Calculations on Pb2CoWS6 (space group Fm-3m) (under 8 GPa) with AM05 yield a largest spin moment on one atom of 0.525 μB.
Calculations on AuAg2Bi2 (space group Cmce) (-2.4% biaxial strain in the (100) plane) with PBEsol yield a theoretical band gap of 0.00 eV.